Calculated properties

- zinc fluorozirconate (R-3, No. 148): DFT-PBEsol (remark: without LO-TO splitting) highest optical phonon frequency at Γ 650 cm⁻¹
- BaCaBeN<sub>2</sub> (Cmcm, No. 63): DFT-HSE06 cell volume per atom 17.5 Å^3/atom
- YScSe<sub>2</sub> (R3m, No. 160): DFT-HSE06 density of states within about 0.2 eV of the Fermi energy 0.197 states/eV per atom, ⟨v<sub>F</sub>⟩ 3.042 10⁵ m/s
- La<sub>2</sub>Cu<sub>2</sub>GeGa (P-6m2, No. 187): DFT-PBEsol K<sub>0</sub> 78 GPa
- Ba<sub>2</sub>AlNi<sub>3</sub>Ge<sub>4</sub> (C222, No. 21): DFT-PBEsol (remark: doubtful: the cell and its end members may not have kept one structure) mixing enthalpy with respect to I4/mmm BaAl<sub>2</sub>Ge<sub>2</sub> and I4/mmm BaNi<sub>2</sub>Ge<sub>2</sub> 18.79 meV/atom
- YAl<sub>3</sub>Hf<sub>2</sub>N<sub>4</sub> (Cm, No. 8): rVV10 formation energy from the elements -1.00 eV per atom
- NbTi3Sb2P2 (P3m1), +1.5% uniaxial strain along [0001]: TASK density of states within about 0.2 eV of the Fermi energy 0.396 states/eV per atom
- germanium carbide (R-3m, No. 166), -1% (0001) biaxial strain: GFN1-xTB (tight binding) energy difference ΔE with respect to the unstrained lattice 2.799 meV/atom, average of the two in-plane principal stresses (tension taken as positive) -3.545 GPa